| formula | functional | remark | log10 of the rate constant in cm³ molecule⁻¹ s⁻¹ (100 °C, high-pressure limit) | log10 of the rate constant in cm³ molecule⁻¹ s⁻¹ (200 °C, high-pressure limit) | log10 of the rate constant in cm³ molecule⁻¹ s⁻¹ (300 °C, high-pressure limit) | log10 of the rate constant in cm³ molecule⁻¹ s⁻¹ (400 °C, high-pressure limit) |
|---|---|---|---|---|---|---|
| gas-phase protolysis MoH2Cp2 + HCOOH → MoH(HCOO)Cp2 + H2 | transition-state theory with Eckart tunneling on PW6B95-D3(BJ)//ωB97X-D3(BJ) | the same calculation in ωB97M-V missed its lab check on rates | -32.2 | -28.3 | -25.8 | -23.9 |
| VOCl3 + AlH3 → VH(O)Cl2 + AlH2Cl (gas-phase ligand exchange) | transition-state theory with Eckart tunneling on r2SCAN-D4//ωB97X-D3(BJ) | not checked against measurements; in ωB97M-V at 300 °C it's limited by collisions, so only an upper bound; overstated, as the saddle lies below the reactants; the pair may be trapped as a complex | -9.4 | -9.3 | -9.4 | -9.7 |